| Formula | Space group | Theory | Mean atomic volume [Å^3/atom] |
|---|---|---|---|
| TiSiGe | Pm | DFT-r2SCAN | 15.1 |
| ZrPtPd2 | Cmcm | PET-MAD-S 1.6 (machine-learned potential) | 16.2 |
| BaV2CoO8 | P-3 | SevenNet-l3i5 (machine-learned potential) | 15.6 |
| Al6 Au1 Sr1 | P4/mmm | DFT-r2SCAN | 20.4 |